DFT results

La4Cu3Ge (space group No. 25), +0.8% biaxial strain parallel to (001); PBEsol; a-axis lattice constant 4.181 Å; b-axis lattice constant 4.326 Å; lattice parameter c 10.69 Å; volumetric mass density 7.031 g/cm³; avg. NN distance rNN 2.798 Å; smallest first-neighbour distance of lanthanum 3.006 Å
Zn5S4Te (space group No. 160), under an applied pressure of 4.5 GPa; HSE06; a-axis lattice constant 3.858 Å; lattice parameter c 47.46 Å; volumetric mass density 4.745 g/cm³; avg. NN distance rNN 2.330 Å; smallest first-neighbour distance of sulfur 2.281 Å; d_max from S to its first coordination shell 2.339 Å